MgZn2O3 [Cmc21], +1.6% uniaxial strain along [010], other dimensions held by PET-OMat-S (machine-learned potential) → strain energy 1.826 meV atom⁻¹, uniaxial stress σ (positive in tension) 2.964 GPa
monoclinic Nb2O5 (niobia) [P21/m], under uniaxial strain of +2.4% in the [100] direction, other dimensions fixed by PET-OMAD-S+D3(BJ) (machine-learned potential) → strain energy 3.555 meV atom⁻¹, uniaxial stress σ (positive in tension) 3.823 GPa
trigonal ordered CdS0.5Te0.5 [P3m1], +1.5% biaxial strain in (0001), no Poisson relaxation by PET-OMAD-S (machine-learned potential) → strain energy 4.201 meV atom⁻¹, average of the two in-plane principal stresses (tension taken as positive) 1.483 GPa
monoclinic ordered CaBr1.5Cl0.5 [Pm], under uniaxial strain of +1.2% in the [001] direction by GGA-PBEsol → strain energy 0.202 meV atom⁻¹, uniaxial stress σ (positive in tension) 0.199 GPa
WC-type niobium mononitride [P-6m2], under uniaxial strain of +3% in the [1-100] direction by PET-MAD-S 1.6 (machine-learned potential) → strain energy 12.86 meV atom⁻¹, uniaxial stress σ (positive in tension) 12.56 GPa
orthorhombic O4TaTi [Pmn21], -2% (100) biaxial strain by PET-OMat-S (machine-learned potential) → strain energy 9.915 meV atom⁻¹, average of the two in-plane principal stresses (tension taken as positive) -7.096 GPa
trigonal MgGeN2 (magnesium germanium nitride) [P3m1], +1% biaxial strain in (0001), no Poisson relaxation by LDA → strain energy 2.554 meV atom⁻¹, average of the two in-plane principal stresses (tension taken as positive) 3.439 GPa
Y2ZrO5 [C2/c], +0.75% biaxial strain in the (001) plane by MACE-MPA-0+D3(BJ) (machine-learned potential) → strain energy 1.150 meV atom⁻¹, average of the two in-plane principal stresses (tension taken as positive) 1.688 GPa
orthorhombic CoFeNi [Imm2], under uniaxial strain of +2% in the [100] direction, other dimensions fixed by MEAM (force field) → strain energy 4.065 meV atom⁻¹, uniaxial stress σ (positive in tension) 5.531 GPa
hcp Ru [P63/mmc], +2.25% biaxial strain in the (10-10) plane by EAM (force field) → strain energy 13.24 meV atom⁻¹, average of the two in-plane principal stresses (tension taken as positive) 8.712 GPa
monoclinic Co6Pd [C2/m], -3% biaxial strain in (100), no Poisson relaxation by PET-OMat-S (machine-learned potential) → strain energy 20.08 meV atom⁻¹, average of the two in-plane principal stresses (tension taken as positive) -7.546 GPa
monoclinic ordered NiGe0.125Si0.875 [Cm], -1.5% biaxial strain in (001), no Poisson relaxation by GGA-PBEsol (remark: doubtful) → strain energy 7.112 meV atom⁻¹
tetragonal lead titanium oxide [P4mm], +0.5% (001) biaxial strain by PET-MAD-S 1.6 (machine-learned potential) (remark: doubtful: it relaxed to a cell whose proportions differ from the given one's by over 8%) → strain energy 0.289 meV atom⁻¹, average of the two in-plane principal stresses (tension taken as positive) 0.718 GPa
LiNbO3 [C2/m], +1.6% uniaxial strain along [010] by PET-OMat-S (machine-learned potential) → strain energy 1.431 meV atom⁻¹, uniaxial stress σ (positive in tension) 2.257 GPa
rhombohedral As3Ga2In3P2 [R3m], +0.5% (0001) biaxial strain by SevenNet-0 (machine-learned potential) → strain energy 0.384 meV atom⁻¹, average of the two in-plane principal stresses (tension taken as positive) 0.472 GPa
tetragonal ordered Ga0.5Al0.5P [P-4m2], -0.5% (001) biaxial strain by SevenNet-l3i5 (machine-learned potential) → strain energy 0.351 meV atom⁻¹, average of the two in-plane principal stresses (tension taken as positive) -0.544 GPa